First-principles data

## unpassivated GaN(10$\bar{1}$0) surface, etch step PF3(g) → F (on 1 Ga) + PF2 (on 1 Ga and 1 N), with the surface's Ga-N formed, and Ga-N parted (PF3 breaking its P-F bond), simulation box with 0.99 nm² in-plane area
HSE06-D3(BJ)//r²SCAN+rVV10 results
remark: the saddle covers only a later part of the step
calculated HOMO–LUMO gap of the thin slab at the transition state, including surface states: 2.55 eV

## gaseous Zr(SiH3)(NMe2)3, name: tris(dimethylamido)(silyl)zirconium
ωB97M-V without VV10//ωB97X-D3(BJ) results
net dipole moment: 4.11 D